First-principles data

Formula & Space group & Functional & Theoretical bandgap [eV] \\
\hline
CoCuAl₅ & Cm, no. 8 & r2SCAN meta-GGA & 0.00 \\